At the r²SCAN+rVV10 with HSE06 band edges level, BAs (110) with a Ta2Si (101) overlayer (remark: this method failed a lab check: a barrier's change between two metals on one substrate) shows a Schottky barrier to the conduction band of 1.31 eV and a Schottky barrier to the valence band of 0.445 eV.
According to r²SCAN+rVV10, a SnO/SnSe2 van der Waals heterostructure has a binding energy between the layers of 11.0 meV Å⁻², a vertical distance between the layers of 3.77 Å and an interlayer dipole step of -0.107 eV.
At the r2SCAN meta-GGA level, the (111) surface of Cu2TiAl [Fm-3m] shows a surface energy of 2.08 J/m2.
According to r2SCAN meta-GGA, a (114) slab of LaGa2Al2 [I4/mmm, no. 139] has a work function of 3.63 eV.